B2GP-PLYP-D3(BJ)//ωB97X-D3(BJ) run on the gas-phase dissociative electron attachment e⁻ + GaMe(OH) → Ga(OH) + CH3⁻ (remark: not checked against measurements) finished: Eth (thermochemical, 0 K) = 0.92 eV
CCSD(T)//ωB97X-D3(BJ) run on the gas-phase dissociative electron attachment e⁻ + InMe3(PH3) → InMe3⁻ + PH3 (remark: not checked against measurements) finished: Eth (thermochemical, 0 K) = 0.02 eV
B2GP-PLYP-D3(BJ)//ωB97X-D3(BJ) run on the gas-phase dissociative electron attachment e⁻ + RuCl3(OH) → RuCl3 + OH⁻ (remark: not checked against measurements) finished: Eth (thermochemical, 0 K) = 1.03 eV
PBE0-D3(BJ)//ωB97X-D3(BJ) run on gas-phase dissociative electron attachment e⁻ + Mg(NH2)(NEt2) → Mg(NH2)⁻ + NEt2 (remark: not checked against measurements) finished: Eth (thermochemical, 0 K) = 1.84 eV
PBE0-D3(BJ)//ωB97X-D3(BJ) run on GeCl2 + O⁻ channel of DEA to gaseous GeOCl2 (remark: not checked against measurements) finished: Eth (thermochemical, 0 K) = 1.82 eV
CCSD(T)//ωB97X-D3(BJ) run on reaction MgClI(g) + e⁻ → MgCl⁻(g) + I(g) (remark: not checked against measurements) finished: Eth (thermochemical, 0 K) = 1.78 eV
B2GP-PLYP-D3(BJ)//ωB97X-D3(BJ) run on the gas-phase dissociative electron attachment e⁻ + IrO2(OH) → IrO2 + OH⁻ (remark: not checked against measurements) finished: Eth (thermochemical, 0 K) = 1.90 eV
B2GP-PLYP-D3(BJ)//ωB97X-D3(BJ) run on gas-phase dissociative electron attachment e⁻ + InMe2(GeH3) → InMe2 + GeH3⁻ (remark: not checked against measurements) finished: Eth (thermochemical, 0 K) = 1.15 eV
B2GP-PLYP-D3(BJ)//ωB97X-D3(BJ) run on reaction GeBr2(g) + e⁻ → GeBr⁻(g) + Br(g) (remark: not checked against measurements) finished: Eth (thermochemical, 0 K) = 2.11 eV
B2GP-PLYP-D3(BJ)//ωB97X-D3(BJ) run on gas-phase ion-pair formation e⁻ + TiCl(OMe)3 → Ti(OMe)3⁺ + Cl⁻ + e⁻ (remark: not checked against measurements) finished: Eth (thermochemical, 0 K) = 7.33 eV
PBE0-D3(BJ)//ωB97X-D3(BJ) run on dissociative electron capture by BI yielding B⁻ + I in the gas phase (remark: not checked against measurements) finished: Eth (thermochemical, 0 K) = 3.02 eV
PBE0-D3(BJ)//ωB97X-D3(BJ) run on the gas-phase dissociative ionization e⁻ + SnCl3(acac) → SnCl3 + acac⁺ (rearranged) + 2 e⁻, acac: acetylacetonato (remark: not checked against measurements) finished: Eth (thermochemical, 0 K) = 11.33 eV
B2GP-PLYP-D3(BJ)//ωB97X-D3(BJ) run on gas-phase dissociative ionization e⁻ + AlH(nBu) → AlH⁺ + nBu + 2 e⁻ (remark: not checked against measurements) finished: Eth (thermochemical, 0 K) = 9.88 eV
PBE0-D3(BJ)//ωB97X-D3(BJ) run on gas-phase dissociative electron attachment e⁻ + GeMe3(SMe) → GeMe2(SMe) + CH3⁻ (remark: not checked against measurements) finished: Eth (thermochemical, 0 K) = 3.29 eV
ωB97M-V//ωB97X-D3(BJ) run on gas-phase dissociative ionization e⁻ + GeMe3Br → GeMe3⁺ + Br + 2 e⁻ (remark: not checked against measurements) finished: Eth (thermochemical, 0 K) = 10.05 eV
r2SCAN-D4//ωB97X-D3(BJ) run on gas-phase dissociative electron attachment e⁻ + Co(CO)(NO)(SMe2) → Co(NO)(SMe2)⁻ + CO (remark: not checked against measurements) finished: Eth (thermochemical, 0 K) = 1.72 eV
B2GP-PLYP-D3(BJ)//ωB97X-D3(BJ) run on the gas-phase dissociative electron attachment e⁻ + InH(NMe2)2 → InH(NMe2)⁻ + NMe2 (remark: not checked against measurements) finished: Eth (thermochemical, 0 K) = 0.89 eV
r2SCAN-D4//ωB97X-D3(BJ) run on gas-phase ion-pair formation e⁻ + GeEt3Cl → GeEt3⁺ + Cl⁻ + e⁻ (remark: not checked against measurements) finished: Eth (thermochemical, 0 K) = 7.02 eV
B2GP-PLYP-D3(BJ)//ωB97X-D3(BJ) run on F⁻ formation from CH2=CF by gas-phase DEA with CH2C as the neutral co-product, parent molecule: 1-fluorovinyl radical (remark: not checked against measurements) finished: Eth (thermochemical, 0 K) = 0.55 eV
ωB97M-V//ωB97X-D3(BJ) run on reaction SiH(NCO)(g) + e⁻ → Si(NCO)⁺(g) + H⁻(g) + e⁻ (remark: not checked against measurements) finished: Eth (thermochemical, 0 K) = 9.09 eV
B2GP-PLYP-D3(BJ)//ωB97X-D3(BJ) run on gas-phase ion-pair formation e⁻ + SiF3(acac) → SiF3⁻ + acac⁺ (rearranged) + e⁻, acac: acetylacetonato (remark: not checked against measurements) finished: Eth (thermochemical, 0 K) = 10.80 eV
r2SCAN-D4//ωB97X-D3(BJ) run on the gas-phase dissociative ionization e⁻ + AsOF3 → AsF3 + O⁺ + 2 e⁻ (remark: not checked against measurements) finished: Eth (thermochemical, 0 K) = 16.55 eV
PBE0-D3(BJ)//ωB97X-D3(BJ) run on gas-phase dissociative ionization e⁻ + SnH3(tBu) → SnH3⁺ + tBu + 2 e⁻ (remark: not checked against measurements) finished: Eth (thermochemical, 0 K) = 9.97 eV
CCSD(T)//ωB97X-D3(BJ) run on RuF2Cl + Cl⁻ channel of DEA to gaseous RuF2Cl2 (remark: not checked against measurements; some of this molecule's thresholds have a large triples correction; a ground state's spin is unsure) finished: Eth (thermochemical, 0 K) = -1.42 eV